Calculated properties

| crystal | space group | method | formation energy [eV/atom] |
|---|---|---|---|
| NpNi$_{2}$Ge$_{2}$ | I4/mmm, tetragonal | r2SCAN | -0.6 |
| TaW2Se2S4 | P3m1 | r2SCAN+rVV10 | -0.9 |
| H6KRb2Rh | Fm-3m, cubic | r2SCAN | -0.4 |
| BaMo2F8 | Immm | r2SCAN+U | -3.1 |